| Formula | Symmetry | System | Functional | Remark | Result |
|---|---|---|---|---|---|
| Cs₄Br₃Cl | Im3̄m | - | LDA | doubtful: it includes the strain energy of another functional's geometry | ΔE_f -2.07 eV/atom |
| ZrTiSi4 | Amm2 | -2.4% biaxial strain in the (100) plane | LDA | - | calculated electronic band gap 0.00 eV |
| PbTiO₂Te | P4mm | - | RPBE | doubtful: the gap is so narrow that the bands may be inverted | conduction-band effective mass 0.64 mₑ |
| EuZnAlP₂ | P2₁/m | - | PBE | - | length of lattice vector a 6.594 angstrom; length of lattice vector b 4.180 angstrom; c-axis length 7.202 angstrom; crystal density 5.124 g/cm³; average nearest-neighbor distance ⟨d_NN⟩ 2.528 angstrom; angle between the a and c axes of the conventional cell 90.03 degrees |